Calculated properties

* Σ = 5 (310) grain boundary in pure copper: LDA (SIESTA, unrelaxed, minimal basis) specific resistance 0.1159 fΩ m²
* substitutional In on Si site 3 of plane 2, with 4 Si nearest neighbors, in sample 4 of an amorphous Ti$_{0.33}$Si$_{0.67}$ contact to Si: a tunnelling model on r²SCAN (VASP, relaxed) log base 10 of the area-specific contact resistance in Ω cm² -9.31